At the LAK level, FeWCoNi intermetallic (#67) (remark: doubtful: it includes the strain energy of another functional's geometry) shows a formation energy of 0.3 eV/atom. According to GGA-PBEsol, Li2TaNbO6 (R3) has a bulk modulus of 124 GPa. At the MACE-MPA-0 (machine-learned potential) level, the (11-20) face of AuAg intermetallic (#187) (4.4 Å thick) shows a surface energy of 0.8 J/m2. At the GGA-PBEsol level, the (100) surface of IrCoGe2 (P21) (4.7 Å film) shows a surface energy of 1.3 J/m2.